OsY₆O₁₂ [#148]; GGA-PBEsol; formation energy -3.17 eV per atom
Sr₃Ca₃As₄Bi₂ [#189]; r²SCAN; formation energy -1.16 eV per atom
SiNi₃Ge₂ [#156]; optPBE-vdW (remark: doubtful: it includes the strain energy of another functional's geometry); formation energy -0.08 eV per atom
TlBaO₃ [#221]; RPA@r2SCAN; formation energy -1.44 eV per atom
In₂Cu₃Ge [#38]; PET-OMAD-S (machine-learned potential); formation energy 0.14 eV per atom
Ag2CdGeS2Se2 [Fmm2]; HSE; formation energy -0.42 eV per atom
Ti₂MoSe₃Te₃ [#156]; SG4 (remark: doubtful: it includes the strain energy of another functional's geometry); formation energy -0.72 eV per atom
PdFeP [#129]; HSE (remark: doubtful: it includes the strain energy of another functional's geometry); formation energy -0.32 eV per atom